Simulation summary

Formula  Space group  System  Method  Remark  Result
CdMgS4Zn2  P3m1, no. 156  -1.5% strain applied along the [11-20] axis  PBE+D3(BJ)+U  -  V/N 20.9 Å³ per atom
NaMn7O7F  P3m1  +0.8% uniaxial strain along [0001]  DFT (PBEsol)  not the ground state  magnetization M 2.19 μ_B/atom
Ba8H2OSb4  I4/mmm, no. 139  -  MACE-MPA-0 (machine-learned potential)  -  B_0 28 GPa
Al2GaO6Sc  R3, no. 146  -0.75% isotropic strain within the (0001) plane  DFT (PBEsol)  -  calculated band gap E_g 4.81 eV
ordered CsCl0.5Br0.5  P4/mmm, no. 123  +2.4% isotropic strain within the (001) plane  DFT (PBEsol)  -  lattice parameter along the a axis 4.253 Å; cell length c 8.236 Å; density ρ 4.249 g/cm³; mean nearest-neighbour distance 3.625 Å; smallest first-neighbour distance of cesium 3.606 Å; largest Cs–ligand distance in the first coordination shell 4.256 Å
10H-SZn  -  +1% isotropic strain within the (10-10) plane  Stillinger-Weber (force field)  -  strain-induced change in total energy 1.139 meV/atom; half-trace of the in-plane stress tensor (compression negative) 0.913 GPa
S6Sn2Ti  P-3m1, no. 164  -  PET-MAD-S 1.6 (machine-learned potential)  doubtful: it includes the strain energy of another functional's geometry  ΔH_f -0.82 eV atom⁻¹
AgGaTe2  P4/mmm, no. 123  at 1 GPa  DFT (PBE)  -  DOS near E_F (about ±0.2 eV) 0.462 states/eV per atom; average v_F 8.101 10⁵ m/s
AlAuS2  R3m, no. 160  -  DFT (PBEsol)  -  ΔH_f -0.45 eV atom⁻¹
ordered Ga0.5In0.5N  Pmc21, no. 26  -  DFT (PBE)  -  hole effective mass m_h* harmonically averaged over directions 0.143 m_e
GeSe  -  sheet, biaxially strained in plane by +1%  DFT (PBEsol)  -  frequency of the lowest Γ-point optical mode (negative values denote imaginary frequencies) 70.77 cm⁻¹
1T-S2Ti  -  +1% isotropic strain within the (0001) plane  GFN1-xTB (tight binding)  doubtful: it relaxed to a cell whose proportions differ from the given one's by over 8%; without LO-TO splitting  ω_max(Γ) 309 cm⁻¹